{"formula": "hexagonal TaNbC2", "sg": "P-6m2", "xc": "PET-OMAD-S (machine-learned potential)", "Voigt–Reuss–Hill shear modulus [GPa]": 77.12, "modulus of elasticity (Hill average) [GPa]": 209.0}
{"formula": "zinc blende SnGe", "xc": "RPBE", "Voigt–Reuss–Hill shear modulus [GPa]": 28.49, "modulus of elasticity (Hill average) [GPa]": 69.76, "elastic stiffness c11 [GPa]": 70.29, "elastic stiffness c12 [GPa]": 28.17, "elastic stiffness c44 [GPa]": 34.87}
{"formula": "HfTaSi4", "sg": "F222", "xc": "PET-OMAD-S (machine-learned potential)", "Voigt–Reuss–Hill shear modulus [GPa]": 110.9, "modulus of elasticity (Hill average) [GPa]": 268.9, "Poisson's ratio (Voigt–Reuss–Hill average)": 0.213, "polycrystalline longitudinal sound velocity [km/s]": 5.910, "transverse elastic wave velocity in the polycrystal [km/s]": 3.569, "elastic Debye temperature θ_D [K]": 476.3}
{"formula": "IrCuAl", "sg": "P3m1", "xc": "MACE-MPA-0 (machine-learned potential)", "Voigt–Reuss–Hill shear modulus [GPa]": 67.22, "modulus of elasticity (Hill average) [GPa]": 178.2, "elastic stiffness c11 [GPa]": 255.4, "elastic stiffness c12 [GPa]": 114.7, "elastic stiffness c13 [GPa]": 120.4, "elastic stiffness c33 [GPa]": 313.9}
{"formula": "WNb2SnS8", "sg": "C2/m", "xc": "PET-OMAD-S (machine-learned potential)", "Voigt–Reuss–Hill shear modulus [GPa]": 27.66, "modulus of elasticity (Hill average) [GPa]": 69.10}
{"formula": "orthorhombic Ba2SrTi3O9", "sg": "Cmmm", "xc": "rigid-ion Morse (force field)", "Voigt–Reuss–Hill shear modulus [GPa]": 89.34, "modulus of elasticity (Hill average) [GPa]": 226.9, "Poisson's ratio (Voigt–Reuss–Hill average)": 0.270, "polycrystalline longitudinal sound velocity [km/s]": 7.040, "transverse elastic wave velocity in the polycrystal [km/s]": 3.952, "elastic Debye temperature θ_D [K]": 563.0}
{"formula": "monoclinic Pd3CoB4", "sg": "Pm", "xc": "PET-OMat-S (machine-learned potential)", "Voigt–Reuss–Hill shear modulus [GPa]": 56.52, "modulus of elasticity (Hill average) [GPa]": 155.4, "Poisson's ratio (Voigt–Reuss–Hill average)": 0.375, "polycrystalline longitudinal sound velocity [km/s]": 5.677, "transverse elastic wave velocity in the polycrystal [km/s]": 2.541, "elastic Debye temperature θ_D [K]": 396.2}
{"formula": "triclinic Ag2ZnHgAs2S6", "sg": "P1", "xc": "PET-OMat-S (machine-learned potential)", "Voigt–Reuss–Hill shear modulus [GPa]": 15.53, "modulus of elasticity (Hill average) [GPa]": 40.02, "Poisson's ratio (Voigt–Reuss–Hill average)": 0.289, "polycrystalline longitudinal sound velocity [km/s]": 3.231, "transverse elastic wave velocity in the polycrystal [km/s]": 1.761, "elastic Debye temperature θ_D [K]": 206.3}